Calculated properties

| Formula | System | Functional | Remark | Isotropic ⁷³Ge hyperfine constant [MHz] | ⁷³Ge dipolar hyperfine constant T (A∥ = a_iso + 2T) [MHz] |
|---|---|---|---|---|---|
| germanium (Ge) | W on a lattice site, at the measured lattice, charge -1, spin 1/2, about D2d symmetry, nucleus: Ge with 4 Ge at 2.45 Å, 4.01 Å from the atom with the most spin, mean of 4 alike | DD-PBE0 on HSE06 geometries | the isotropic part lacks core polarization | -19.6 | -0.95 |
| rutile germanium dioxide | substitutional Mn impurity at the Ge site, charge -1, spin 2, about D2h symmetry, nucleus: Ge with 6 O at 1.87 to 1.93 Å, 3.41 Å from the atom with the most spin, mean of 4 alike | r2SCAN on HSE06 geometries | the isotropic part lacks core polarization | -1.17 | -0.09 |